Simulation summary

We ran DFT-r2SCAN on Lomer edge dislocation with an La interstitial in Si [Fd-3m, #227] (Burgers vector 1/2⟨110⟩, line along ⟨110⟩, glide plane (001), core structure: 5/7 ring, one defect per 15.4 Å of line) (remark: the crystal between the cell's cores is strongly sheared) and found that its nearest-neighbour distance of La in the bulk, charge state +1 is 2.91 angstrom and its net charge on the lanthanum atom from Löwdin population analysis, for the bulk defect with total charge +1 is 0.60 e.